Formula; Space group; Case; observed; Theory; Remark; Result
TiMoCo; Ima2; Pt substituting for Co, 1 in 8; -; DFT (PBEsol); -; density of electronic states g(E) within roughly 0.4 eV on either side of the Fermi level 1.058 states/eV per atom
PNbS4; I-4; (100) surface, film thickness 5.6 Å; -; DFT (PBEsol); doubtful: the cells may differ in a second way, such as a distortion that only some of them made, so their differences needn't come from the stated change; VBM depth below vacuum 6.07 eV
Ge3Si5; P1; In substituting for Si (site 5 of 5), 1 in 20; -; optB86b-vdW; doubtful: it includes the strain energy of another functional's geometry; energy of substitution 1.33 eV
barite-type KO4Cl; -; (001) surface, film thickness 10.9 Å; bulk KO4Cl (Pnma): band gap = 6.0 eV (approximate value); HSE06@PBE; -; calculated band gap 7.64 eV
perovskite LaLuO3; -; (100) surface, film thickness 11.8 Å; -; DFT (PBE); -; electron affinity 2.04 eV
CoCu2; Fm-3m; (110) surface, film thickness 5.9 Å; -; DFT (PBEsol); -; WF 4.12 eV
K4Ag2SbAs; Amm2; -; -; HSE06 hybrid DFT; doubtful: it includes the strain energy of another functional's geometry; ΔH_mix relative to K2AgAs (Cmcm) and K2AgSb (Cmcm) 3.082 meV atom⁻¹
Ti2CoAl3; P4mm; zinc atom occupying an aluminum lattice site (Zn_Al) (next to 8 Al, 1 Co and 4 Ti), Zn doping level: 8.33%; -; DFT-LDA; -; "density of electronic states g(E) within roughly 0.4 eV on either side of the Fermi level 0.787 states/eV per atom; spin polarisation in the vicinity of the Fermi level -0.19 %; M_tot per cell 0.355 Bohr magnetons; highest spin moment of any atom 0.117 Bohr magnetons"
MoN; P63/mmc; -; -; WC; -; density of electronic states g(E) within roughly 0.4 eV on either side of the Fermi level 0.419 states/eV per atom
Sb4SeTe5; C2/m; -; -; r2SCAN+D3(BJ); -; volume per atom 31.8 Å^3/atom
Mg2Cd2HgTeSe4; C2; -; -; DFT (PBEsol); -; calculated band gap 0.88 eV
Zn2SeTe; Pmn21; -; -; Stillinger-Weber (force field); -; compression modulus 76 GPa